First-principles data

cubic MgHfNi4 (space group F-43m) (-2.4% biaxial strain in the (001) plane) was studied in optB86b-vdW, where its density of states within about 0.2 eV of the Fermi level equals 0.672 states/eV per atom, its energy relative to the unstrained cell equals 11.69 meV/atom and its mean in-plane stress, positive in tension equals -6.167 GPa.
Within DFT-LDA, Mn3Ge (space group Pm-3m) is found to have a density of states within about 0.2 eV of the Fermi level of 1.188 states/eV per atom, a mean Fermi velocity of 1.862 10⁵ m/s, a spin polarisation near the Fermi level of 66.61 % and a largest spin moment on one atom of 1.551 μB. In experiments on Mn3Ge (D0_19, P63/mmc), the ordered moment is 2.4 μB (for Mn, 77 K, composition Mn3.4Ge).